DFT results

MgYAg2 [P4/mmm]
functional: HSE06
heat of formation: -0.3 eV/atom

ZrMoSn2S8 [C2/m]
functional: r2SCAN
heat of formation: -0.8 eV/atom

Pt16BiP [C2/m]
functional: PET-OMat-S (machine-learned potential)
heat of formation: 0.0 eV/atom

Ir2AgRh3Ni2Al8 [Amm2]
functional: HSE06
remark: doubtful: it includes the strain energy of another functional's geometry
heat of formation: -0.9 eV/atom